Crystal  Space group  Case  Theory  Remark  Result
SrPdSb  P63/mmc  -  r2SCAN  without LO-TO splitting  highest-frequency Γ mode without LO–TO splitting 201 1/cm
GeFBr  C2/m  -  rVV10  without LO-TO splitting  highest-frequency Γ mode without LO–TO splitting 417 1/cm
MgAg2SnTe4  I-4, #82  -2.4% [100] uniaxial strain  HSE06  -  softest optical mode frequency at q = 0 (negative if unstable) 30.70 1/cm
Lu2AlSi2  Immm, #71  -  PBEsol  -  DOS within ~0.2 eV of EF 0.448 states/eV per atom